First-principles data

Q: What does HSE06 give for CdInAlTeSe₃ (P1)?
A: The calculated least direct gap is 2.13 eV, the calculated band gap with spin-orbit coupling is 2.01 eV and the calculated least direct gap with spin-orbit coupling is 2.01 eV.